With r2SCAN+rVV10, we obtain for a-Si0.58B0.42O0.768N0.681 (remark: a learned potential made the glass) a cv (harmonic, 500 K) of 1.06 J/g·K and a cv (harmonic, 600 K) of 1.14 J/g·K.
With r2SCAN+rVV10, we obtain for amorphous Sb50Se50 (remark: a learned potential made the glass) a cv (harmonic, 100 K) of 0.195 J/g·K, a cv (harmonic, 150 K) of 0.221 J/g·K, a cv (harmonic, 200 K) of 0.232 J/g·K, a cv (harmonic, 250 K) of 0.238 J/g·K, a cv (harmonic, 300 K) of 0.241 J/g·K and a cv (harmonic, 400 K) of 0.244 J/g·K.